We ran r2SCAN molecular dynamics on the recoil ejection of Hf from the surface of chlorine-modified monoclinic HfO2(-111) (formerly bare, O substituted by 2 Cl, 3.1 per nm²) (kick along the outward normal to the Hf atom, which has 4 Hf-O and 2 Hf-Cl bonds to the surface and lies 2.33 Å below the highest atom, 1.31 nm² cell at 0 K, one trajectory after a recoil of 21.91 eV, the departing fragment being the kicked atoms with any ligands that hung on them, less any that have broken away) (remark: may be off, as the trajectory didn't conserve energy well) and found that its perpendicular kinetic energy of the ejecting fragment, t = 123.71 fs is 1.11 eV, its perpendicular kinetic energy of the ejecting fragment, t = 193.58 fs is 0.36 eV, its perpendicular kinetic energy of the ejecting fragment, t = 243.68 fs is 1.62 eV, its perpendicular kinetic energy of the ejecting fragment, t = 284.27 fs is 0.85 eV and its perpendicular kinetic energy of the ejecting fragment, t = 380.06 fs is 0.15 eV.